compound  space group  case  theory  result
CoPd₅  #187  +1.6% (0001) biaxial strain  vdW-DF  density of states within about 0.2 eV of the Fermi energy 1.466 states/eV per atom; DOS spin polarization near E_F -37.65 %; largest single-site spin moment (m_max) 1.996 μ_B
Ca₂MgAg₄Al₃  #115  -  DFT (PBEsol)  density of states within about 0.2 eV of the Fermi energy 0.468 states/eV per atom
ordered NiSi₀.₅Ge₀.₅  #225  P = 12 GPa  DFT (PBEsol)  density of states within about 0.2 eV of the Fermi energy 0.335 states/eV per atom; average electron speed at the Fermi level 6.683 10⁵ m/s
ZrNbSe₂Te₂  #156  -  DFT-LDA  density of states within about 0.2 eV of the Fermi energy 0.597 states/eV per atom